Simulation summary

| Compound | Symmetry | System | Theory | Magnetic moment per atom [μB/atom] |
|---|---|---|---|---|
| Ni₄PtCo₂Mn | P4/mmm | - | mBEEF | 1.3 |
| GdOH | R-3m | ε_biax = +1.5% in the (0001) plane | PBEsol+SOC | 2.3 |
| CoV₄Nb | F-43m | - | DFT (PBEsol) | 0.3 |
| InCu₃O₆ | Cmmm | - | BEEF-vdW | 0.2 |